Within r2SCAN, Al4RhRu3 (100) (No. 139) (8.4 Å film) is found to have a D(E) averaged from about 0.2 eV below to about 0.2 eV above E_F of 0.667 states/eV per atom.
Pd2Te3 (11-20) (No. 166) (6.0 Å film) was studied in HSE06, where its D(E) averaged from about 0.2 eV below to about 0.2 eV above E_F equals 0.417 states/eV per atom.
Within r2SCAN, AuBaPd2 (10-10) (No. 166) (8.0 Å film) is found to have a D(E) averaged from about 0.2 eV below to about 0.2 eV above E_F of 0.436 states/eV per atom.
Within HSE06, Al5TaTi4 (110) (No. 10) (5.2 Å film) is found to have a D(E) averaged from about 0.2 eV below to about 0.2 eV above E_F of 0.590 states/eV per atom.
Within r2SCAN, Mo3Nb4W2 (11-20) (No. 164) (4.5 Å film) is found to have a D(E) averaged from about 0.2 eV below to about 0.2 eV above E_F of 1.405 states/eV per atom.
D024 Pt3Zr (0001) (No. 194) (20.8 Å film) was studied in SG4, where its D(E) averaged from about 0.2 eV below to about 0.2 eV above E_F equals 0.345 states/eV per atom.
InPtRhSc (100) (No. 119) (6.4 Å film) was studied in PBEsol, where its D(E) averaged from about 0.2 eV below to about 0.2 eV above E_F equals 0.565 states/eV per atom.
Within rVV10, Al4PtRu3 (No. 166) is found to have a D(E) averaged from about 0.2 eV below to about 0.2 eV above E_F of 0.363 states/eV per atom.